Q: What does DFT (r2SCAN) give for MnAuSi<sub>2</sub> (P4/nmm)?
A: The heat of formation is -0.13 eV/atom.

Task: estimate the DFT (r2SCAN) result for InSbO4 (P21212) (no spin).
Answer: heat of formation -1.69 eV/atom

Q: What does HSEsol give for CsPaSe<sub>3</sub> (P6<sub>3</sub>/mmc)?
A: The heat of formation is -1.58 eV/atom.

Q: What does r2SCAN+rVV10 give for BiGa2O5 (Pnma)?
A: The heat of formation is -1.73 eV/atom.

Q: What does DFT (r2SCAN) give for Pt<sub>3</sub>AlO<sub>2</sub> (R-3m)?
A: The heat of formation is -1.30 eV/atom.

Q: What does DFT (r2SCAN) give for VGaSi<sub>2</sub> (P-1)?
A: The heat of formation is -0.29 eV/atom.

Q: What does DFT (r2SCAN) give for CrRhSn<sub>2</sub> (P-4n2)?
A: The heat of formation is -0.07 eV/atom.

Task: estimate the r2SCAN+U result for lutetium nickelate (Pnma).
Answer: heat of formation -2.48 eV/atom